amorphous Al0.5Ta0.5O1.22N0.52 on 4H-SiC by r2SCAN with hybrid band edges (remark: a learned potential made the glass; this method failed a lab check: barrier for electrons) -> conduction band offset (CBO, barrier for electrons) -0.135 eV
Mo(111) [Im$\bar{3}$m] on Cu$_2$HgSiSe$_4$(010) [Pmn2$_1$] by r2SCAN+rVV10 with HSE06 band edges (remark: this method failed a lab check: a barrier's change between two metals on one substrate) -> n-SBH 0.35 eV, p-SBH 0.69 eV
P4/mbm Hf3Si2(100) on Fdd2 Ag2O3(010) by r2SCAN+rVV10 with HSE06 band edges (remark: this method failed a lab check: a barrier's change between two metals on one substrate) -> n-SBH 0.20 eV, p-SBH 1.50 eV
Yb–GaN(10$\bar{1}$0) interface by r2SCAN with HSE06 band edges (remark: this method failed its lab check) -> n-SBH 0.78 eV, p-SBH 2.37 eV
ScB$_{12}$–AlGaN$_2$(000$\bar{1}$) interface by r2SCAN with HSE06 band edges (remark: this method failed its lab check) -> n-SBH 0.90 eV, p-SBH 3.28 eV
TiZn$_3$–GaAs(100) interface by r2SCAN with HSE06 band edges (remark: this method failed its lab check) -> n-SBH 0.40 eV, p-SBH 0.83 eV
VNi3 on GaAs(110) by r2SCAN with HSE06 band edges (remark: this method failed its lab check) -> n-SBH 0.63 eV, p-SBH 0.59 eV
Mo–CdS(10$\bar{1}$0) interface by r2SCAN with HSE06 band edges (remark: this method failed a lab check: a barrier's change between two contacts on one III–V crystal; this method failed a lab check: a barrier's change between two nitrides or other such compounds on Si or Ge) -> n-SBH 0.03 eV, p-SBH 2.14 eV